Simulation summary

vdW-DF3-opt1 run on As3Se4 (R-3m) finished: mean density of states in a window of roughly ±0.2 eV centred on EF = 0.445 states/eV per atom
r2SCAN run on iridium indium oxide IrInO4 (P21/c), (001) facet, 10.5 Å thick finished: mean density of states in a window of roughly ±0.2 eV centred on EF = 0.394 states/eV per atom